Calculated properties

HSE06 hybrid DFT predicts that Tl2GeBr2F2 (No. 139) has a theoretical band-gap energy of 3.16 eV.

r2SCAN meta-GGA gives Ti6PtAu (No. 200) an absolute value of the spin moment μ_S at the Ti site (SOC included) of 0.28 Bohr magnetons.

r2SCAN meta-GGA gives LiMnIn4S8 (No. 8) a net magnetization of 0.29 Bohr magnetons per atom.

r2SCAN meta-GGA predicts that YAg5Al2 (No. 71) has an EFG V_zz (Y) of -4.82 ×10²¹ V/m², an Y quadrupolar asymmetry parameter η_Q of 0.04, an EFG V_zz (Al) of 2.15 ×10²¹ V/m², an Al quadrupolar asymmetry parameter η_Q of 0.70, a magnitude of the Al quadrupole coupling constant of 7.64 MHz and a highest zero-field quadrupole resonance frequency of the Al nuclei of 2.12 MHz.

r2SCAN meta-GGA predicts that PdRhO3 (No. 65) has a maximum spin moment within an atomic sphere of 0.26 Bohr magnetons, a mean spin splitting ⟨ΔE_s⟩ of the filled bands (topmost 1 eV) of 0.043 eV, an avg. spin splitting (CBM to CBM + 1 eV) of 0.024 eV and a highest degree of spin polarisation of an electric current of 40 %.

r2SCAN meta-GGA predicts that BaMg4GeSi2 (No. 123) has a shear modulus of 47.0 GPa, a Young's modulus E of 109 GPa, a ν of 0.16, a D_calc of 3.28 g cm⁻³, a bulk modulus of 54.5 GPa and a universal anisotropy index (5G_V/G_R + K_V/K_R − 6) of 0.03.

r2SCAN+rVV10 predicts that PbHgO (P4/nmm) has a 6s-projected electron count per Pb site in the occupied bands of 1.7, a centre of gravity of the occupied Pb 6s states with respect to the Fermi energy of -6.74 eV, a 6p-projected electron count per Pb site in the occupied bands of 1.4, a centre of gravity of the occupied Pb 6p states with respect to the Fermi energy of -3.46 eV, a 5d-projected electron count per Hg site in the occupied bands of 10 and a centre of gravity of the occupied Hg 5d states with respect to the Fermi energy of -6.74 eV.

r2SCAN+rVV10 predicts that KLiHgTe2 (No. 119) has an electron DOS effective mass of 0.14 m0, an effective density of states for electrons at T = 300 K of 1.4e+18 cm^-3, an energy separation between the two lowest conduction bands of 2.12 eV, a hole effective mass m_p* of 0.50 m0, a hole DOS effective mass of 1.5 m0 and an effective density of states for holes at T = 300 K of 4.6e+19 cm^-3.